Calculated properties

PET-OMat-S (machine-learned potential) run on trisodium vanadate (P-43m) (remark: without LO-TO splitting) finished: maximum zone-center phonon frequency (no LO-TO splitting) = 786 cm^-1
r2SCAN run on In2Al2As3Sb (R3m) (remark: without LO-TO splitting) finished: maximum zone-center phonon frequency (no LO-TO splitting) = 362 cm^-1